| Formula | Symmetry | System | Method | Remark | Result |
|---|---|---|---|---|---|
| titanium orthosilicate | Pnc2 | - | GGA-PBE | - | maximum first-shell Si–neighbour separation r_max 1.895 Å |
| SnZrTi2O8 | Pmm2 | at 6 GPa | rigid-ion Morse (force field) | - | average volume per atom 11 A^3/atom |
| Pb₂SnHfO₆ | P4/mmm | - | MACE-MPA-0 (machine-learned potential) | - | lowest Γ-point phonon frequency excluding acoustic modes (imaginary reported as negative) -139.5 cm⁻¹ |
| Na₂TaNbO₆ | R3̄ | - | LDA | doubtful | direction-averaged hole mass m_h (harmonic mean) 3.836 m_0 |
| yttrium borate | Pm3̄m | - | GGA-PBEsol | - | electron effective mass m* 0.51 m_0 |
| Ta3NbS7Se | P3m1 | - | PBE+D3(BJ) | doubtful | mean density of states in a window of roughly ±0.4 eV centred on E_F 0.650 states/eV per atom |
| Ba₂SrCr₆O₁₅ | C2 | - | PBE+U | - | formation energy per atom -2.4 eV/atom |
| Ca₂Hg₃Si | R3̄m | - | r²SCAN | - | mean density of states in a window of roughly ±0.2 eV centred on E_F 0.454 states/eV per atom |